rock-salt manganese mononitride(100) slab (Fm-3m)
functional: DFT-r2SCAN
remark: on (100), O next to Mn, H to N
adsorption energy ΔE_ads of H2O dissociated into neighboring fragments, calculated with r2SCAN: -0.01 eV

Sr5Sn3 (I4/mcm)
functional: DFT-r2SCAN
B0: 29 GPa

YZrCo7 (R-3m)
functional: DFT-r2SCAN
formation energy from the elements: -0.13 eV/atom

SrPbBi2TiNb2O12 (I4mm)
functional: DFT-HSE06
theoretical lowest direct bandgap: 3.17 eV

Rb3InAs2 (Ibam)
functional: r2SCAN+rVV10
crystallographic density Dx: 4.00 g/cm^3
energy relative to competing phases: -15 meV atom⁻¹
cohesion energy: 2.46 eV/atom

CdAlSbTe (Pmn21)
functional: DFT-HSE06
theoretical lowest direct bandgap: 1.84 eV
bandgap calculated with spin–orbit coupling (SOC): 1.61 eV

Cr2TeO6 (P4_2/mnm), neutral v_O
functional: r2SCAN+U
total magnetic moment difference (cell with one vacancy minus perfect cell): 0.00 Bohr magnetons

Be2Si2As3P (C2), Li_Be
functional: a hydrogen-like model (on r2SCAN's band mass)
remark: a hydrogen-like estimate
acceptor charge transition level referenced to the VBM: 0.05 eV
ionization energy of the deepest defect level, measured from the nearer band edge: 0.05 eV

Ba2BiInS5 (Cmc21)
functional: r2SCAN+rVV10
total magnetic moment per atom: 0.00 μB per atom

ScCu2 (I4/mmm), (110) surface
functional: DFT-r2SCAN
electron work function: 3.94 eV

CsSnSe3 (P-1)
functional: r2SCAN+rVV10
total magnetic moment per atom: 0.00 μB per atom

NbWB (Cmcm)
functional: DFT-r2SCAN
formation energy from the elements: -0.56 eV/atom

Sr3Rh2Sb2 (Pbcm)
functional: r2SCAN+rVV10
formation energy from the elements: -0.91 eV/atom

PbSb2O6-type strontium metaantimonate (P-31m)
functional: G0W0 from r2SCAN, before the exciton
theoretical G₀W₀ quasiparticle gap (excitonic effects neglected): 5.64 eV

6H-rubidium magnesium fluoride
functional: r2SCAN+rVV10
V/N: 13.7 Å^3/atom

CaMn4O8 (P2_1/c)
functional: DFT-r2SCAN
theoretical bandgap: 1.03 eV

CuAl3P2Se2 (P-4m2)
functional: HSE06 with spin-orbit coupling where it matters, at 300 K
hole density-of-states effective mass (HSE06): 1.26 m0

Pd5InAs(113) slab (P4/mmm)
functional: DFT-PBEsol
electron work function: 4.84 eV

V7In (I4/mmm)
functional: DFT-PBEsol
crystallographic density Dx: 7.04 g/cm^3
energy relative to competing phases: 59 meV atom⁻¹
density of states at the Fermi level: 1.50 per eV per atom

Zr2NbB6(10-13) slab (P6/mmm)
functional: RPBE
remark: on (10−13), next to B and Nb
dissociative adsorption barrier of gas-phase H2 (RPBE): 0.23 eV
ΔE‡(H2* dissociation, RPBE): 0.40 eV
H2 dissociation TS energy (RPBE): 0.23 eV

ZrRh2Au (P4/mmm)
functional: DFT-r2SCAN
V/N: 16.0 Å^3/atom

Sc7Ir2S2 (Imm2)
functional: r2SCAN+rVV10
modulus of rigidity: 46 GPa
tensile modulus: 120 GPa

tetragonal calcium tungstate
functional: py-sc-fermi, on r2SCAN's energies with HSE06's band edges
Fermi energy EF above the valence band maximum at 700 K: 1.50 eV
log₁₀ of the hole density p (cm⁻³) at 700 K: 10.4

ZnRh2O4 (Fd-3m)
functional: r2SCAN+rVV10
formation energy from the elements: -1.18 eV/atom

lanthanum sulfide bromide (Pbca)
functional: DFT-r2SCAN
crystallographic density Dx: 4.66 g/cm^3
energy relative to competing phases: -14 meV atom⁻¹
cohesion energy: 5.19 eV/atom
experiment: density 4.72 g/cm³ (CeSI type, orthorhombic, X-ray density)

Ta5Al3C (P6_3/mcm)
functional: DFT-r2SCAN
B0: 198 GPa

Pb2HfZrO6 (Cm)
functional: a search for hops corrected in HSE06 (with a learned potential, which alone relaxed some or all structures)
remark: here with no correction for the supercell's size
lowest barrier to long-range interstitial Cu migration with the HSE06 hybrid functional: 1.175 eV

Mn4FeGa (Cmmm)
functional: DFT-r2SCAN
theoretical bandgap: 0.00 eV

Sr3ScCrO6 (R-3c)
functional: DFT-r2SCAN
B0: 123 GPa

Mg2HgS3 (Fdd2)
functional: DFT (LDA)
total magnetic moment per atom: 0.00 μB per atom

CuCrO4 (Cmcm)
functional: DFT-PBEsol
V/N: 11.5 Å^3/atom

Hf3C2O (P-3m1)
functional: DFT-r2SCAN
crystallographic density Dx: 12.90 g/cm^3
energy relative to competing phases: 68 meV atom⁻¹
cohesion energy: 7.89 eV/atom
density of states at the Fermi level: 0.23 per eV per atom